DFT results

RbBaSbSe4 (P21/m) was studied in r2SCAN+rVV10, where its volume equals 34.5 Å³ per atom.
Within r2SCAN meta-GGA, SrPt2P2 (P4/nmm) is found to have a states at Fermi level with spin-orbit coupling of 0.61 per eV per atom.